DFT-r2SCAN predicts that Y4AlO6(AsO4) (Cc, monoclinic) has a modulus of rigidity of 53 GPa and a modulus of elasticity of 131 GPa.
DFT-r2SCAN gives CuVMo3S8 (Pnma, orthorhombic) a modulus of rigidity of 41 GPa and a modulus of elasticity of 103 GPa.
r2SCAN+rVV10 gives HgAl2SiAs4 (I2_12_12_1, orthorhombic) a modulus of rigidity of 40 GPa and a modulus of elasticity of 101 GPa.
DFT-PBEsol predicts that InAlO3 (C2/m, monoclinic) has a modulus of rigidity of 66 GPa and a modulus of elasticity of 173 GPa.
DFT-r2SCAN gives Ti4C3Te (P63/mmc) a modulus of rigidity of 128 GPa and a modulus of elasticity of 313 GPa.
DFT-r2SCAN gives Al2NbN4H2 (P6_3/mmc, hexagonal) a modulus of rigidity of 52 GPa and a modulus of elasticity of 127 GPa.
DFT-r2SCAN gives HfZr2O6 (P4_2/nmc, tetragonal) a modulus of rigidity of 64 GPa and a modulus of elasticity of 174 GPa.
DFT-r2SCAN gives Mn7Ni2Al7 (Pmm2) a modulus of rigidity of 55 GPa and a modulus of elasticity of 139 GPa.
DFT-r2SCAN gives CsCl-type MgAg a modulus of rigidity of 32 GPa and a modulus of elasticity of 84 GPa.
DFT-PBEsol gives LiTi2V3O12 (Cmcm) a modulus of rigidity of 31 GPa and a modulus of elasticity of 73 GPa.
DFT-r2SCAN predicts that TlSc8Se3S9 (Pm, monoclinic) has a modulus of rigidity of 31 GPa and a modulus of elasticity of 78 GPa.
r2SCAN+D4 gives GeSeS (Pc) a modulus of rigidity of 8 GPa and a modulus of elasticity of 20 GPa.